- EuPbSeTe (space group R3m), (0001) in-plane biaxial strain of +1.5%: r²SCAN+rVV10 highest spin moment of any atom 6.555 μ_B
- EuFe4Co2Ge6 (space group Cmcm): PBE+U highest spin moment of any atom 6.700 μ_B